wolframite-type indium tantalate; DFT-PBE; ⟨d⟩ from the In site to its 8 NNs: 2.471 angstrom